Computed values

scalar-relativistic r2SCAN predicts that the zinc–thallium neutral-atom pair in isolation (lowest-energy electronic state found) has a highest occupied orbital energy (0.8 Å apart) of -5.40 eV, a highest occupied orbital energy (0.9 Å apart) of -5.62 eV, a highest occupied orbital energy (1 Å apart) of -5.02 eV, a highest occupied orbital energy (1.1 Å apart) of -5.54 eV, a highest occupied orbital energy (1.2 Å apart) of -5.34 eV and a highest occupied orbital energy (1.3 Å apart) of -5.09 eV. scalar-relativistic r2SCAN predicts that the chromium–lanthanum neutral-atom pair in isolation (lowest-energy electronic state found) has a highest occupied orbital energy (1.3 Å apart) of -3.16 eV, a highest occupied orbital energy (1.4 Å apart) of -2.61 eV, a highest occupied orbital energy (1.5 Å apart) of -2.26 eV, a highest occupied orbital energy (1.6 Å apart) of -2.03 eV, a highest occupied orbital energy (1.8 Å apart) of -3.04 eV and a highest occupied orbital energy (2 Å apart) of -3.42 eV. scalar-relativistic r2SCAN predicts that an isolated pair of neutral Rb and I atoms (lowest electronic state found) has a highest occupied orbital energy (0.7 Å apart) of -3.94 eV, a highest occupied orbital energy (0.8 Å apart) of -3.38 eV, a highest occupied orbital energy (0.9 Å apart) of -3.06 eV, a highest occupied orbital energy (1 Å apart) of -2.72 eV, a highest occupied orbital energy (1.1 Å apart) of -2.34 eV and a highest occupied orbital energy (1.2 Å apart) of -2.89 eV. scalar-relativistic r2SCAN predicts that the nitrogen–calcium neutral-atom pair in isolation (lowest-energy electronic state found) has a highest occupied orbital energy (0.9 Å apart) of -2.10 eV, a highest occupied orbital energy (1 Å apart) of -1.85 eV, a highest occupied orbital energy (1.1 Å apart) of -2.36 eV, a highest occupied orbital energy (1.2 Å apart) of -2.77 eV, a highest occupied orbital energy (1.3 Å apart) of -3.13 eV and a highest occupied orbital energy (1.4 Å apart) of -3.49 eV. scalar-relativistic r2SCAN gives the antimony–hafnium neutral-atom pair in isolation (lowest-energy electronic state found) a highest occupied orbital energy (1.5 Å apart) of -4.42 eV, a highest occupied orbital energy (1.6 Å apart) of -4.34 eV, a highest occupied orbital energy (1.8 Å apart) of -4.38 eV, a highest occupied orbital energy (2 Å apart) of -4.56 eV, a highest occupied orbital energy (2.2 Å apart) of -4.66 eV and a highest occupied orbital energy (2.4 Å apart) of -4.75 eV. scalar-relativistic r2SCAN predicts that the aluminum–lanthanum neutral-atom pair in isolation (lowest-energy electronic state found) has a highest occupied orbital energy (2 Å apart) of -3.19 eV, a highest occupied orbital energy (2.2 Å apart) of -2.95 eV and a highest occupied orbital energy (2.4 Å apart) of -3.36 eV. scalar-relativistic r2SCAN gives an isolated pair of neutral Al and Ar atoms (lowest electronic state found) a highest occupied orbital energy (2.6 Å apart) of -3.08 eV, a highest occupied orbital energy (2.8 Å apart) of -3.14 eV, a highest occupied orbital energy (3 Å apart) of -3.20 eV and a highest occupied orbital energy (3.25 Å apart) of -3.25 eV. scalar-relativistic r2SCAN gives the cobalt–lanthanum neutral-atom pair in isolation (lowest-energy electronic state found) a highest occupied orbital energy (0.7 Å apart) of -2.06 eV, a highest occupied orbital energy (0.8 Å apart) of -2.74 eV, a highest occupied orbital energy (0.9 Å apart) of -3.13 eV, a highest occupied orbital energy (1 Å apart) of -3.34 eV, a highest occupied orbital energy (1.1 Å apart) of -3.34 eV and a highest occupied orbital energy (1.2 Å apart) of -3.29 eV. scalar-relativistic r2SCAN predicts that the gallium–yttrium neutral-atom pair in isolation (lowest-energy electronic state found) has a highest occupied orbital energy (1.3 Å apart) of -3.67 eV, a highest occupied orbital energy (1.4 Å apart) of -3.57 eV, a highest occupied orbital energy (1.5 Å apart) of -3.45 eV, a highest occupied orbital energy (1.6 Å apart) of -3.31 eV, a highest occupied orbital energy (1.8 Å apart) of -3.02 eV and a highest occupied orbital energy (2 Å apart) of -3.64 eV. scalar-relativistic r2SCAN gives the silicon–tellurium neutral-atom pair in isolation (lowest-energy electronic state found) a highest occupied orbital energy (0.6 Å apart) of -3.48 eV, a highest occupied orbital energy (0.7 Å apart) of -3.17 eV, a highest occupied orbital energy (0.8 Å apart) of -3.06 eV, a highest occupied orbital energy (0.9 Å apart) of -3.16 eV, a highest occupied orbital energy (1 Å apart) of -3.33 eV and a highest occupied orbital energy (1.1 Å apart) of -3.56 eV. scalar-relativistic r2SCAN predicts that the titanium–zinc neutral-atom pair in isolation (lowest-energy electronic state found) has a highest occupied orbital energy (1.8 Å apart) of -3.73 eV, a highest occupied orbital energy (2 Å apart) of -3.78 eV, a highest occupied orbital energy (2.2 Å apart) of -3.71 eV and a highest occupied orbital energy (2.4 Å apart) of -3.55 eV. scalar-relativistic r2SCAN predicts that the krypton–ruthenium neutral-atom pair in isolation (lowest-energy electronic state found) has a highest occupied orbital energy (0.3 Å apart) of -4.71 eV, a highest occupied orbital energy (0.4 Å apart) of -1.07 eV, a highest occupied orbital energy (0.45 Å apart) of -5.74 eV, a highest occupied orbital energy (0.5 Å apart) of -6.59 eV, a highest occupied orbital energy (0.6 Å apart) of -5.89 eV and a highest occupied orbital energy (0.7 Å apart) of -6.12 eV.